DFT results

formula  space group  theory  volume [Å³/atom]
HfTiMoPt  #139  mBEEF  16.4